First-principles data

Formula; Symmetry; Functional; Result
Hf₂Zr₄Sn₃C₃; C2/c; r2SCAN; DOS at E_F with SOC 0.37 per eV per atom
TaAsTe; Immm; r2SCAN; DOS at E_F with SOC 0.47 per eV per atom
Sr₃Re₂O₉; R3̄m; r2SCAN; DOS at E_F with SOC 0.27 per eV per atom
FeRh₂Ir; I4̄m2; r2SCAN; "DOS at E_F with SOC 0.72 per eV per atom; E_coh (SOC) 5.48 eV atom⁻¹"
Ca₂PaRh₂; C2/c; r2SCAN; DOS at E_F with SOC 0.68 per eV per atom
ScAg₂Au; I4̄m2; r2SCAN; DOS at E_F with SOC 0.44 per eV per atom
Pt2Au3Zn4; C2/m; r2SCAN; DOS at E_F with SOC 0.22 per eV per atom
Sr₂Ir₃Zn₉; C2/c; r2SCAN; DOS at E_F with SOC 0.42 per eV per atom
CeBiPuO₂; I4mm; r2SCAN; DOS at E_F with SOC 0.75 per eV per atom
Sr₃Pt₂Sn₄; C2/m; r2SCAN; DOS at E_F with SOC 0.45 per eV per atom
Pt₅Ge; C2/m; r2SCAN; DOS at E_F with SOC 0.64 per eV per atom
KCeThTe₆; Amm2; r2SCAN+rVV10; DOS at E_F with SOC 0.41 per eV per atom
MnAg5Au6; Immm; r2SCAN; DOS at E_F with SOC 0.30 per eV per atom
Au8GaSb2; C2/m; r2SCAN; DOS at E_F with SOC 0.36 per eV per atom
BaZn₂Sn₂; I4/mmm; r2SCAN; DOS at E_F with SOC 0.23 per eV per atom
BaSr2LaIr; P4/mmm; r2SCAN; DOS at E_F with SOC 0.61 per eV per atom
Mg₄NiPt₂; R3̄m; r2SCAN; "DOS at E_F with SOC 0.38 per eV per atom; E_coh (SOC) 3.67 eV atom⁻¹"
HfZr₃Pd₁₂; P4/mmm; r2SCAN; DOS at E_F with SOC 0.24 per eV per atom
TiV2Pt9; P4/mmm; r2SCAN; "DOS at E_F with SOC 0.65 per eV per atom; E_coh (SOC) 5.66 eV atom⁻¹"
Sc₄HfPd₅; P4/mmm; r2SCAN; DOS at E_F with SOC 0.72 per eV per atom
Co3Ir; Pmmm; r2SCAN; "DOS at E_F with SOC 0.75 per eV per atom; E_coh (SOC) 5.03 eV atom⁻¹"
Y2NiIr3P4; P-4m2; r2SCAN; "DOS at E_F with SOC 0.42 per eV per atom; E_coh (SOC) 5.59 eV atom⁻¹"
Hf3Zr3NiSb2; P-62m; r2SCAN; DOS at E_F with SOC 0.60 per eV per atom
YPt2O4; I41/a; r2SCAN; "DOS at E_F with SOC 0.22 per eV per atom; E_coh (SOC) 5.51 eV atom⁻¹"